Formula; System; Functional; Remark; ΔEB(F 1s) relative to Hf-bonded F in HfF4 gas with the surface's pre-adsorption work function added [eV]; ΔBE_initial(F 1s) vs. F bonded to Hf in HfF4(g), with Φ of the adsorbate-free surface added [eV]; Core-hole screening part of the F 1s CLS relative to F bonded to Hf in an isolated HfF4 molecule, with the pre-adsorption surface work function added to the binding energy [eV]
pristine TiN(100); "F atom (bonded to Hf, and to Ti of the surface; one of 4 alike) of intact adsorbed HfF4, surface coverage 0.86 nm⁻²"; r²SCAN ΔSCF on r²SCAN+rVV10 geometries; not checked against measurements; -3.99; -1.27; -2.72